Be$_2$Pt (space group Fddd) (compare: mixture) was studied in GGA-PBEsol, where its PBEsol equilibrium volume equals 10.27 Å³/atom and its energy of formation ΔE$_f$ (GGA-PBEsol) equals -0.648 eV/atom. Within r2SCAN meta-GGA, AlTaOs$_2$ (space group Fm-3m) is found to have a modulus of rigidity of 163 GPa and an E-modulus of 413 GPa. Within r2SCAN meta-GGA, RuInSr$_2$O$_6$ (space group P2$_1$/c) is found to have a density ρ of 6.21 g/cm³, an energy relative to the most stable decomposition products of -19 meV per atom and an atomization energy per atom of 5.15 eV/atom. Within r2SCAN meta-GGA, TlRb$_5$O$_4$ (space group P2$_1$/m) is found to have a density ρ of 5.17 g/cm³, an energy relative to the most stable decomposition products of 12 meV per atom and an atomization energy per atom of 2.91 eV/atom. delafossite AgLuO$_2$ was studied in r2SCANh, where its average volume per atom equals 16 Å³/atom. As measured, PI3 (hexagonal, P63) has a formation enthalpy of -10.9 kcal/mol (298 K). PI$_3$ (space group R3m) was studied in HSE06+D3, where its E$_f$ equals 0.0 eV/atom. Co$_2$RbF$_6$ (space group F-43m) was studied in HSE06 hybrid DFT, where its largest local moment equals 3.22 μ_B and its magnetisation μ$_{0M}$ equals 0.00 T. In$_2$Zn$_3$K$_4$Sb$_3$ (space group P3m1) was studied in r2SCAN+rVV10, where its net spin moment equals 0.0 μB/atom. V$_3$H$_5$ (space group P-3m1) (no spin) was studied in r2SCAN meta-GGA, where its density ρ equals 4.92 g/cm³, its atomization energy per atom equals 3.40 eV/atom and its Fermi-level density of states equals 0.47 per eV per atom. Co$_4$FePr (space group P-6m2) was studied in r2SCAN meta-GGA (remark: 4f moments left out), where its net spin moment equals 1.5 μB/atom. MnNdSb$_2$ (space group P4/nmm) was studied in r2SCAN meta-GGA, where its density ρ equals 7.16 g/cm³, its energy relative to the most stable decomposition products equals 34 meV per atom and its Fermi-level density of states equals 0.24 per eV per atom. LiNi4FeF12 (space group I41md) was studied in r2SCAN+U, where its max. AM spin splitting equals 0.19 eV, its mean altermagnetic spin-splitting energy ⟨ΔE⟩ equals 0.032 eV and its E(lowest non-altermagnetic order) − E(lowest altermagnetic order) equals 3.9 meV per magnetic atom. ZrNBr (space group R-3m) was studied in vdW-DF3-opt2, where its density ρ equals 5.50 g/cm³ and its energy relative to the most stable decomposition products equals -180 meV per atom. K$_2$S$_2$O$_7$ (space group P1) was studied in HSE06 hybrid DFT, where its computed E$_g$ (direct) equals 7.32 eV. MoTcRuZn (space group P4/nmm) was studied in r2SCAN meta-GGA, where its bulk elastic modulus equals 256 GPa. Within r2SCAN meta-GGA, AgYbAs (space group P-62m) is found to have a net spin moment of 0.0 μB/atom. SnPbO$_2$ (space group Imma) was studied in DD-r2SCANH with spin-orbit coupling, where its computed bandgap equals 1.2 eV. Within r2SCAN+rVV10, AgRuF7 (space group Imma) is found to have a net spin moment of 0.0 μB/atom. Within r2SCAN meta-GGA, Sn$_3$In$_3$RhNi$_5$ (space group Pmm2) is found to have a density ρ of 8.70 g/cm³, an atomization energy per atom of 4.06 eV/atom and a Fermi-level density of states of 0.52 per eV per atom. Within HSE06 hybrid DFT, Ca$_2$H$_3$Br (space group P-3m1) is found to have a computed E$_g$ (direct) of 2.84 eV. HfCdO$_3$ (space group Pnma) was studied in r2SCAN meta-GGA, where its density ρ equals 9.05 g/cm³, its energy relative to the most stable decomposition products equals 18 meV per atom and its atomization energy per atom equals 5.96 eV/atom. Within r2SCAN meta-GGA, AgBiF9 (space group P1) is found to have a largest local moment of 0.49 μ_B, a magnetisation μ$_{0M}$ of 0.00 T and an energy of the lowest non-ferromagnetic order relative to the ferromagnetic state of -1 meV per magnetic atom. Within r2SCAN+D4, W$_3$Te$_2$S$_4$ (space group Cm) is found to have an energy of exfoliation of 21.9 meV/Å^2. Within r2SCAN+D4, C$_4$N$_2$Cl$_6$ (space group C2/m) is found to have an average volume per atom of 22 Å³/atom.